Calculated properties

r2SCAN+D3(BJ)+SOC predicts that Zn18Mg3S9P2Te10 (No. 8) (two dopants in close proximity) has a theoretical widest gap near the Fermi level of 1.455 eV and a theoretical gap between filled and empty levels of 0.000 eV.

r2SCAN+rVV10 predicts that a Cu_{Mo}^0 center (next to 9 Al and 3 Cu) in Al9CuMo2 (No. 149) (36-atom supercell, referenced to the pure elements) has a formation energy of 0.07 eV.

r²SCAN predicts that Au substituting for Ag (site 1 of 3) in Ag5In3 (Cmmm) (1 in 20) has a density of states within about 0.4 eV of the Fermi level of 0.303 states/eV per atom.

HSE06 predicts that Co8N (No. 225) has a largest spin moment on one atom of 2.010 μB.